We ran PBEsol on trigonal Sr2CaS3 (P-3m1) and found that its mean electronic relative permittivity is 4.978, its long-wavelength refractive index (mean over directions) is 2.231 and its birefringence (extraordinary less ordinary index) is 0.003. We ran PET-OMat-S (machine-learned potential) on rhombohedral BaTaP2 (R-3m) (remark: without LO-TO splitting) and found that its top optical phonon is 340 cm⁻¹. We ran r2SCAN on tetragonal B2PAs (P-4m2) (P = 12 GPa) and found that its lattice constant a is 3.219 Å, its lattice constant c is 4.558 Å, its density is 4.483 g/cm³, its mean distance to the nearest neighbour is 1.955 Å, its shortest distance from As to its first shell of neighbours is 2.008 Å and its longest distance from As to its first shell of neighbours is 2.008 Å. When Al5N2PSbAs (Cm) is calculated with PBEsol, the bulk modulus is 85 GPa. When orthorhombic Ti2Ru5Ir (Amm2) is calculated with PBEsol, the elastic Debye temperature is 414.8 K. When cubic Au7Sn (Fm-3m) (in the Pt7Sn lattice) is calculated with PBEsol, the resistivity at 300 K is 9 μΩ cm. We ran HSE12 on orthorhombic Sr2CuS3 (Immm) (in the Ba2CuS3 lattice) (remark: without LO-TO splitting) and found that its top optical phonon is 267 cm⁻¹. We ran MACE-MPA-0 (machine-learned potential) on hexagonal TiRu3 (P63/mmc) and found that its elastic constant C44 is 59.31 GPa, its Poisson's ratio (Hill average) is 0.377, its longitudinal speed of sound in a polycrystal is 5.680 km/s, its transverse speed of sound in a polycrystal is 2.526 km/s and its elastic Debye temperature is 350.5 K. We ran SevenNet-0 (machine-learned potential) on rhombohedral BaIrF6 (barium hexafluoroiridate(IV)) (R-3m) and found that its shear modulus (Hill average) is 11.97 GPa, its Young's modulus (Hill average) is 33.09 GPa, its elastic constant C11 is 57.42 GPa, its elastic constant C12 is 43.69 GPa, its elastic constant C13 is 31.86 GPa and its elastic constant C33 is 93.66 GPa. We ran r2SCAN+D3(BJ) on tetragonal Ag2UO4 (I4/mmm) and found that its lowest optical phonon at the zone centre (negative if imaginary) is 43.33 cm⁻¹, its mean electronic relative permittivity is 5.491 and its long-wavelength refractive index (mean over directions) is 2.343. We ran PBEsol on Li2RuIn (F-43m) and found that its lowest optical phonon at the zone centre (negative if imaginary) is 176.0 cm⁻¹, its electron-phonon coupling constant λ is 0.238 and its electrons' mean free path at 300 K is 10.00 nm. When V3AuCu (I4mm) is calculated with r2SCAN+SOC, the density of states within about 0.2 eV of the Fermi level is 0.771 states/eV per atom. We ran PET-MAD-S 1.6 (machine-learned potential) on monoclinic Cs4H4S2TeSe (Cm) and found that its volume is 34 Å³ per atom. We ran PET-OMAD-S (machine-learned potential) on tetragonal ordered In0.5Al0.5Te (I4/mcm) and found that its volume is 29 Å³ per atom. When tetragonal HfTiRh2As2 (P-4m2) is calculated with WC (remark: doubtful: it includes the strain energy of another functional's geometry), the energy of mixing from TiRhAs and HfRhAs in the F-43m structure is 8.782 meV/atom. When tetragonal Li2LaAlO4 (I-42m) is calculated with LDA (remark: without LO-TO splitting), the top optical phonon is 703 cm⁻¹.